{"formula": "MoO2I2* → MoO2I* + I* on Mo(110) precovered with 10.7 H/nm²", "case": "lateral cell area: 1.12 nm²", "xc": "r2SCAN+rVV10//rev-vdW-DF2", "remark": "the same calculation in rev-vdW-DF2 missed its lab check on clean surfaces' barriers", "transition-state energy relative to the gas-phase reactant [eV]": -4.97, "ETS(covered) − ETS(clean), both relative to the gas phase [eV]": 1.64}